(010) AsNbPTa surface (space group #44), film 8.5 angstroms in thickness by PBEsol => work function 4.7 eV
Cs2GaH6Li (space group #164) by LDA => formation energy -0.3 eV per atom
NbSe2Te2W (space group #156), tungsten-site molybdenum, site fraction 1/4 by PBE+D3(BJ) => substitution energy -0.5 eV
(110) FHfN surface (space group #216), film 5.4 angstroms in thickness by PBEsol => electron affinity 2.3 eV
BiSbS3 (space group Cm), sheet, 2 layers by HSE06@PBE => electron affinity 4.8 eV
double perovskite CuO6Sr2Te by HSEsol (remark: doubtful) => calculated widest gap near the Fermi level 2.845 eV
(0001) Fe6Ge4Li surface (space group #166), film 19.1 angstroms in thickness by PBEsol (remark: doubtful) => spin polarisation near the Fermi level -36.10 %
O2Ti(B) by LAK (remark: doubtful: it includes the strain energy of another functional's geometry) => formation energy -3.4 eV per atom [measured: TiO2 (rutile, P42/mnm): formation enthalpy -944 kJ/mol, or -3.261 eV/atom (298 K)]
PbZnO2 (space group P4mm) by r2SCAN+rVV10 => lattice constant a 3.954 Å, density 7.855 g/cm³, mean distance to the nearest neighbour 2.090 Å, mean spacing of the layers 4.118 Å
CoSi4Ti (space group #38) by PBEsol => density of states within about 0.2 eV of the Fermi level 0.559 states/eV per atom
(110) CdHgTe2 surface (space group #26), film 8.0 angstroms in thickness by PBEsol => ionization potential 5.1 eV
BiSb3Se3Te3 (space group #8), 2D slab, 2 ML by LDA (remark: doubtful) => ionization potential 5.3 eV
SiO2, (001) film, about 9 Å thick by PBE+D3 => ionization potential 8.1 eV
BiNa3, (10-10) slab, thickness of about 9 Å, with substitution of the outermost Na by Li by PBEsol+D3(BJ) (remark: doubtful: the gap is so narrow that the bands may be crossed or inverted) => calculated smallest direct gap 0.034 eV
Cr2HfN6Ti2Zr (space group #5) by PBE => density of states within about 0.4 eV of the Fermi level 0.379 states/eV per atom, spin polarisation near the Fermi level -11.66 %, largest spin moment on one atom 2.400 μB, energy of mixing from CrTiZrN3 and CrTiHfN3 in the Imm2 structure 0.047 meV/atom
As5Ga4In (space group #82) by HSE06@PBE => calculated band gap 0.9 eV [measured: Ga0.8In0.2As (alloy, F-43m): band gap 1.13 eV (film, 300 K, direct; epitaxial single crystal on (100) GaAs, n = 1e17-1e18 cm-3, electroreflectance)]
(0001) rhombohedral Bi surface, film 3.9 angstroms in thickness by PBE => ionization potential 4.2 eV
C2NbTa (space group #187), niobium-site tungsten, site fraction 1/9 by LDA => substitution energy 0.0 eV
Al2AsP (space group #160) by PBEsol (remark: doubtful: it includes the strain energy of another functional's geometry) => formation energy -0.5 eV per atom
Pt3Te2 (space group #139), 2D slab, 4 ML by rev-vdW-DF2 => calculated band gap 0.0 eV
Pt2In3Ga (space group P-4m2), neutral In vacancy (site 2 of 3), 24-atom cell by AM05 => density of states within about 0.4 eV of the Fermi level 0.413 states/eV per atom
Hf4SSe6Te (space group #6), neutral vacant selenium site (site 1 of 6), periodic cell with 24 atoms by LDA (remark: doubtful: the moment doesn't fit the electron count, so bands are partly filled on this k-mesh) => calculated gap between filled and empty levels 0.000 eV
Cd2SSe3Zn2 (space group #6), neutral native sulfur interstitial, 32 atoms per supercell, pure elements as reference by PBEsol => formation energy 1.1 eV
PtSi4TiZr2 (space group #6), silicon-site zinc (next to 2 Si, 2 Ti and 3 Zr), x_Zn = 12.5% by PBE => density of states within about 0.4 eV of the Fermi level 0.484 states/eV per atom